near-interfacial oxygen vacancy in the SiO$_2$/Si(001) system (0.0 Å into the Si from interface 1, total charge +1, reaction: Si-H-Si → Si-Si + H on a nearby anion) was studied in HISS + transition-state theory with a kT/h prefactor (remark: one path at one site in one model; more than one step, with one saddle converged; not checked against measurements), where its log10 of the zero-point-corrected forward rate per second (at 125 °C) equals -7.2, its log10 of the zero-point-corrected forward rate per second (at 400 °C) equals 1.3, its log10 of the zero-point-corrected reverse rate per second (at 125 °C) equals -2.1 and its log10 of the zero-point-corrected reverse rate per second (at 400 °C) equals 4.3.